At the DFT (r2SCAN) level, B trapped at a vacancy in vanadium (space group No. 229) (B coordinated by 14 V) (remark: run without spin, though r2SCAN would give the crystal moments) shows a shortest B-V interatomic distance of 2.51 angstrom and a distance from B to the nearest ideal V lattice site (vacant) of 0.00 angstrom.